{"compound": "zinc-blende InAs", "space_group": "F-43m", "system": "H on As's site, neutral, H relaxed off the site, like an interstitial beside a vacancy", "method": "DFT-r2SCAN", "remark": "the host's gap nearly or wholly closes in this functional", "longitudinal force constant between H and each of the 2 nearest In atoms neighboring it or its starting site [eV/Å²]": 1.0, "stretching constant k(H–In) for the 3rd–4th nearest In among atoms neighboring H or its starting site [eV/Å²]": 0.1}